Simulation summary

Ba2BN2F (Pnma), point defect O_F, in the growth that favours it most | r²SCAN with HSE06 band edges (remark: further charges may be stable) | E_form at the VBM (q = 0) 1.98 eV | E_form at the VBM (q = -1) 2.58 eV
IrSc6O12 (R-3), (11-20)-oriented surface, Sc-terminated, with O beneath | r2SCAN | surface energy γ 1.40 J m-2